Within ωB97X-D3(BJ), the formation of PtH(SiH₃)(CH₃)₂ from Pt(CH₃)₂ and SiH₄ by gas-phase oxidative addition (remark: a species has a lower, rearranged form; the bond is only partly broken in the product) is found to have a Si-H distance (broken bond, in the product) of 1.70 Å, a Si-H Mayer bond order (broken bond, in the product) of 0.48, a Pt-Si distance (new bond in the product) of 2.38 Å, a Pt-Si Mayer bond order (new bond in the product) of 0.73, a Pt-H distance (new bond in the product) of 1.69 Å and a Pt-H Mayer bond order (new bond in the product) of 0.45.